DFT results

Task: estimate the SevenNet-0 (machine-learned potential) result for BaSnSb2O8 (P-3m1).
Answer: C44 8.01 GPa, VRH Poisson's ratio 0.357, isotropic aggregate VP 4.104 km/s, speed of sound (shear waves, polycrystal) 1.934 km/s and θD^el 244.0 K

Task: estimate the EV93 result for MgAs2O6 (P-31m).
Answer: mean electronic dielectric constant ε∞ 3.465, n∞ (orientational average) 1.861 and extraordinary minus ordinary refractive index -0.218

Task: estimate the DFT (PBEsol) result for Ge3Sn6C (R3m).
Answer: cell volume per atom 27.2 A^3/atom

Q: What does RPA@PBEsol give for RuIr2 (P-3m1) (remark: doubtful: it includes the strain energy of another functional's geometry)?
A: The formation enthalpy is 0.00 eV/atom.

Q: What does PET-OMAD-S (machine-learned potential) give for AlGa3N4 (I-42m)?
A: The cell volume per atom is 11.2 A^3/atom.

Task: estimate the DFT (PBEsol) result for Zn4SSe2Te (Pmm2) (under +3.6% shear between [100] and [010]) (remark: without LO-TO splitting).
Answer: highest optical phonon frequency at Γ 286 cm-1

Q: What does HSE06 hybrid DFT give for RhAsSe (P2_13) (under 20 GPa)?
A: The calculated Eg^dir is 2.146 eV.

Q: What does r²SCAN+D3(BJ)-ATM give for Li2TiN2 (P-3m1)?
A: The static dielectric constant κ is 128.1.

Q: What does HSE06 hybrid DFT give for Ti3Mg5 (Pmmm) (lattice fixed to that of Ti3In5)?
A: The magnetization M is 0.56 μB per atom.

Q: What does r²SCAN+D4 give for Cd2HgS3 (P6_3mc)?
A: The cell volume per atom is 25.3 A^3/atom.

Task: estimate the r2SCAN meta-GGA result for AgSbS (C2/m) (under 6 GPa).
Answer: maximum first-shell Sb–neighbour separation r_max 2.484 Å and ΔV/V -13.12 %

Q: What does rev-vdW-DF2 give for AlBN2 (Pm)?
A: The cell volume per atom is 9.5 A^3/atom.

Task: estimate the HSE06 hybrid DFT result for MgZnCdSe3 (P2_1) (remark: doubtful: it includes the strain energy of another functional's geometry).
Answer: energy relative to the composition-weighted average of MgZn2Se3 and MgCd2Se3 in their Cmc21 forms 1.604 meV atom⁻¹

Q: What does MS-B86bl give for CsCl-type VFe (remark: doubtful)?
A: The formation enthalpy is -0.17 eV/atom.

Task: estimate the MACE-MPA-0 (machine-learned potential) result for CaScLi2Ga2 (P-3m1).
Answer: lowest zone-centre optic mode frequency (negative when imaginary) 82.04 cm-1

Task: estimate the r2SCAN meta-GGA result for HfS2 (C2/m).
Answer: cell volume per atom 22.6 A^3/atom

Task: estimate the PBEsol+DMFT result for CrRu (Pm-3m).
Answer: max. long-lived d moment (PM state) 1.457 μ_B, instantaneous d-shell moment (maximum over sites) 2.475 μ_B and m*/m_band 2.266

Task: estimate the HSE06 hybrid DFT result for Pt2PdGa (P4/mmm).
Answer: θD^el 261.5 K

Q: What does HSE06 hybrid DFT give for Rb3CdH5 (I4/mcm) (lattice fixed to that of Cs3CdH5)?
A: The calculated energy gap is 4.21 eV.

Task: estimate the r2SCAN meta-GGA result for Sr2ZrTiN4 (P4mm) (on the lattice of Ba2ZrTiN4).
Answer: mean nearest-neighbour distance 2.182 Å and Sr-site bond distance averaged over the first neighbor shell 3.102 Å

Q: What does GW (G₀W₀@r²SCAN) give for MgCdO2 (R3m)?
A: The calculated Eg^dir is 2.232 eV.

Q: What does DFT (PBEsol) give for FeRu2Al (R-3m)?
A: The magnetization M is 0.00 μB per atom.

Q: What does r2SCAN meta-GGA give for fluorite-type PtAl2 (Fm-3m) (-1.2% uniaxial strain along [111])?
A: The unit-cell parameter a is 5.898 Å, the mass density is 8.066 g/cm³, the mean nearest-neighbour distance is 2.544 Å, the min. Al–1NN distance is 2.544 Å, the maximum first-shell Al–neighbour separation r_max is 2.557 Å and the average strain perpendicular to the loading direction is 0.419 %.
In experiments on unstrained PtAl2 (Fm-3m), the density is 7.963 g/cm³ (X-ray). In experiments on unstrained PtAl2 (fluorite, Fm-3m), a = 5.91 Å (298 K).

Task: estimate the MS2 result for ScIn2AlN4 (P2/m).
Answer: calculated Eg^dir 1.613 eV